First-principles data

We ran r2SCAN+rVV10 on Rb2U2TiS6 [C2/m] and found that its U magnetic moment is 2.16 μB and its Ti magnetic moment is 0.94 μB.

We ran DFT-r2SCAN on Ta₂FeCo₉ [P4/mmm, no. 123] and found that its Ta magnetic moment is -0.27 μB and its Fe magnetic moment is 3.01 μB.

We ran r2SCAN+U+rVV10 on Cr(NH₃)₄(OH)Cl₂·2H₂O [P1̄, no. 2] and found that its Cr magnetic moment is 2.46 μB.

When Rb2IrCl4F2 [C2/m] is calculated with r2SCAN+rVV10, the Ir magnetic moment is 0.48 μB and the F magnetic moment is 0.07 μB.

We ran DFT-r2SCAN on Ti₃Ta₃Sn₂ [R32, no. 155] and found that its Ti magnetic moment is 0.38 μB and its Ta magnetic moment is 0.05 μB.

We ran r2SCAN+U on CeTiO₃Cl [C2/m, no. 12] and found that its Ce magnetic moment is 0.92 μB.

When VCrRuGe [F4̄3m, no. 216] is calculated with DFT-r2SCAN, the V magnetic moment is -0.98 μB, the Cr magnetic moment is 1.83 μB and the Ru magnetic moment is 0.15 μB.

When NaLiPuBr₆ [P3̄1c, no. 163] is calculated with r2SCAN+U, the Pu magnetic moment is 4.03 μB and the Br magnetic moment is -0.04 μB.

When TaV2Fe3 [P4/mmm] is calculated with DFT-r2SCAN, the Ta magnetic moment is -0.21 μB and the V magnetic moment is -1.27 μB.

We ran r2SCAN+U on Ca₂MnGeO₆ [P2₁/c, no. 14] and found that its Mn magnetic moment is 2.61 μB.

We ran DFT-r2SCAN on Co₅Ni₆Ir [Immm, no. 71] and found that its Ir magnetic moment is 0.81 μB.

When CuMg₃₀MnO₃₂ [P4/mmm, no. 123] is calculated with r2SCAN+U, the Cu magnetic moment is -0.58 μB and the Mn magnetic moment is 4.10 μB.

When AgFe₂I₆Cl₂ [P3̄, no. 147] is calculated with r2SCAN+U+rVV10, the Ag magnetic moment is -0.09 μB, the Fe magnetic moment is 3.68 μB, the I magnetic moment is 0.05 μB and the Cl magnetic moment is 0.17 μB.

When RbTi₂Cl₆ [C2/m, no. 12] is calculated with r2SCAN+U+rVV10, the Ti magnetic moment is 1.20 μB.

When CrSnO₂ [R3̄m, no. 166] is calculated with r2SCAN+U, the Cr magnetic moment is 2.51 μB.

When LaCe₃Ac₄N₈ [R3̄m, no. 166] is calculated with DFT-r2SCAN, the Ce magnetic moment is 0.54 μB.

When usovite-type Ba₂CaMnFe₂F₁₄ is calculated with r2SCAN+U, the Mn magnetic moment is -4.16 μB and the Fe magnetic moment is 4.05 μB.

When TaNi₄Pt [F4̄3m, no. 216] is calculated with DFT-r2SCAN, the Ta magnetic moment is -0.06 μB and the Ni magnetic moment is 0.26 μB.

We ran r2SCAN+U on BaNiReO₆ [C2, no. 5] and found that its Ni magnetic moment is 0.99 μB.

When Co₂SbTe [P6̄m2, no. 187] is calculated with DFT-r2SCAN, the Co magnetic moment is 1.50 μB and the Sb magnetic moment is -0.11 μB.

When VNi3Ir [Cm] is calculated with DFT-r2SCAN, the V magnetic moment is -0.09 μB and the Ir magnetic moment is 0.23 μB.

When (CH₃NH₃)₂NaRuCl₆ [C2/m, no. 12] is calculated with r2SCAN+rVV10, the Ru magnetic moment is 0.74 μB.

When K₂InNpBr₈ [P2/m, no. 10] is calculated with r2SCAN+rVV10, the Np magnetic moment is 3.73 μB.

We ran DFT-r2SCAN on Sr₂PdScO₆ [P2₁/c, no. 14] and found that its Pd magnetic moment is 0.30 μB.